Compound, Space group, Case, Theory, Remark, Result
kagome-staircase Ni3V2O8, -, "Li_V, 1 out of 4", SOGGA, "doubtful: the moment doesn't fit the electron count, so bands are partly filled on this k-mesh", net spin magnetization integrated over the cell 9.798 μB; largest single-site spin moment (m_max) 1.471 μB
CoZn8, P-62m, -, r2SCAN, -, lattice constant a 7.325 angstrom; cell parameter along the c axis 2.645 angstrom; mass per unit volume 7.862 g/cm3; mean nearest-neighbour distance 2.572 angstrom; average nearest-neighbor distance around Zn (CN = 11) 2.684 angstrom
Ir4Al, -, "slab cut parallel to the (100) plane, ≈9-Å-thick layer, film plane {310} in the underlying cubic frame", r2SCAN, -, electron work function 4.84 eV
TiMo2TaSi4, Pmm2, -, optB88-vdW, -, N(E) within ~0.4 eV of E_F 0.501 states/eV per atom
Mo2SSe2Te, Cm, "two-dimensional crystal, 3L", HSE06+D3, -, mean nearest-neighbour distance 2.476 angstrom; thickness between the outermost atoms 16.96 angstrom; average interlayer distance d 6.732 angstrom
CaGe3, -, "slab cut parallel to the (101) plane, thickness ~13 Å, Ga replacing the outermost Ge atoms", PBEsol, -, N(E) within ~0.2 eV of E_F 0.362 states/eV per atom
AcOH, F-43m, -, HSE06, -, lattice constant a 5.881 angstrom; mass per unit volume 7.970 g/cm3; mean nearest-neighbour distance 2.546 angstrom; separation of the closest pair of atoms 2.546 angstrom
LiAlO2, I41/amd, "Zn_Al, 1 out of 10", r2SCAN, -, net spin magnetization integrated over the cell 1 μB; largest single-site spin moment (m_max) 0.194 μB
Pt7Sn3, C2/m, -, PBEsol, -, bulk modulus B 192 GPa
Ga3AlAs2Sb2, C2, "Zn_Ga (site 2 of 2), 1 out of 12", HSE06, -, computed maximum bandgap in the neighbourhood of the Fermi energy 1.178 eV; computed gap between the highest occupied and lowest unoccupied levels 0.000 eV
NpCo2, Fd-3m, "Au substituting for Co, 1 in 16", PBEsol, -, lattice volume change on a per-atom basis 3.910 %
high-temperature hexagonal BaAl2O4, -, "H_O (5-fold site), 1 out of 24", r2SCAN+D3(BJ)-ATM, -, net spin magnetization integrated over the cell 1 μB; largest single-site spin moment (m_max) 0.029 μB
Ta6VMo5C2N6, Cm, far pair, PET-OMAD-S (machine-learned potential), -, pair binding energy (negative = bound) 0.239 eV
Fe2Pd6Cu (010), Fmmm, thickness t = 10.9 Å, optB88-vdW, -, magnetization M 0.92 μB/atom
VFe2Zn3, P4/mmm, -, SevenNet-l3i5 (machine-learned potential), -, mean atomic volume 13.0 Å3/atom
Sc3Al2As3Se3, Pmm2, -, LAK, -, computed energy gap 1.75 eV
ScCoNiGe2 (100), I-4m2, thickness t = 7.6 Å, PBEsol, -, magnetization M 0.00 μB/atom
Ta5W3 (110), P4/mmm, thickness t = 11.4 Å, optB88-vdW, -, N(E) within ~0.2 eV of E_F 0.885 states/eV per atom
Mg2PbMnO6, R3, -, DD-RSH-CAM, -, magnetization M 0.30 μB/atom
NiCu4Al2, R3m, "Pd_Cu (site 1 of 4), 6.25% Pd doping", r2SCAN, -, N(E) within ~0.4 eV of E_F 0.407 states/eV per atom
GaAl4P2Sb3, Cm, -, PBEsol, -, mean atomic volume 25.2 Å3/atom
RuIr5 (110), P4/mmm, thickness t = 3.8 Å, mBEEF, -, electron work function 5.81 eV
Sc5In2Al, I4/mmm, -, HSE06, -, computed energy gap 0.00 eV
Mg2LaSi2, I4/mmm, "neutral La_Mg, supercell of 25 atoms", LDA, -, N(E) within ~0.4 eV of E_F 0.480 states/eV per atom